{"compound": "SnAu3Sb2", "space_group": "I4/mmm, no. 139", "method": "r2SCAN meta-GGA", "states at the Fermi level per eV per atom of its element (Au 5d)": 0.090, "states at the Fermi level per eV per atom of its element (Sn 5s)": 0.073, "states at the Fermi level per eV per atom of its element (Sn 5p)": 0.39, "states at the Fermi level per eV per atom of its element (Sb 5s)": 0.031, "states at the Fermi level per eV per atom of its element (Sb 5p)": 0.51}
{"compound": "BiZr4AsP2", "space_group": "P-6m2, no. 187", "method": "r2SCAN meta-GGA", "mean Bader basin volume (Zr) [Å³]": 14.6, "mean Bader basin volume (Bi) [Å³]": 32.7, "mean Bader basin volume (As) [Å³]": 26.9, "mean Bader basin volume (P) [Å³]": 23.9}
{"compound": "TiFeKS3", "space_group": "Cmcm, no. 63", "method": "HSE06 hybrid DFT", "calculated band gap [eV]": 1.05}
{"compound": "BiCa2Sb2", "space_group": "P4/mbm, no. 127", "method": "r2SCAN+rVV10", "daylight through a 10 nm film [%]": 29, "width of hyperbolic range [eV]": 0.00, "mean interband ε2 from 800 to 2500 nm": 31}
{"compound": "Fe3Ti2Si4", "space_group": "Cmce, no. 64", "method": "r2SCAN meta-GGA", "plasma frequency [eV]": 2.47, "rms Fermi velocity [×10⁵ m/s]": 2.58, "resistivity times mean free path [×10⁻¹⁶ Ω m²]": 22.7, "lowest plasma frequency [eV]": 1.69, "highest plasma frequency [eV]": 2.90, "resistivity times mean free path along best axis [×10⁻¹⁶ Ω m²]": 17.2}
{"compound": "Rb2PuZrTe4", "space_group": "P2/m", "method": "r2SCAN+rVV10", "energy of formation [eV per atom]": -1.29}
{"compound": "2H-silver indium oxide", "space_group": "P6_3/mmc, no. 194", "method": "HSE06 hybrid DFT", "calculated band gap [eV]": 1.65, "measured": "AgInO2 (α, delafossite, R-3m): band gap = 1.9 eV"}
{"compound": "PtAcKO3", "space_group": "C2/m, no. 12", "method": "r2SCAN meta-GGA", "energy above hull [meV/atom]": 28, "cohesive energy [eV/atom]": 5.22, "density [g/cm³]": 8.27, "formation energy with spin-orbit coupling [eV/atom]": -2.115}
{"compound": "AgMnAtO6", "space_group": "P312", "method": "r2SCAN meta-GGA", "nearest neighbours (Mn–O) [Å]": 1.90, "nearest neighbours (At–O) [Å]": 2.04, "nearest neighbours (Ag–O) [Å]": 2.36}
{"compound": "CHCuN7", "space_group": "P2_12_12_1, no. 19", "method": "r2SCAN+rVV10", "electron density of states mass [m_e]": 13, "effective density of conduction states at 300 K [per cm³]": 1.2e+21, "distance to the next conduction band of its spin [eV]": 0.00, "hole mass [m_e]": 5.5, "hole density of states mass [m_e]": 5.5, "effective density of valence states at 300 K [per cm³]": 3.3e+20}
{"compound": "C34H28O16", "space_group": "P-1, no. 2", "method": "r2SCAN+rVV10", "volume [Å³ per atom]": 9.2}
{"compound": "FeBa3O4", "space_group": "R-3c, no. 167", "method": "r2SCAN+U", "net moment [μB per atom]": 0.00}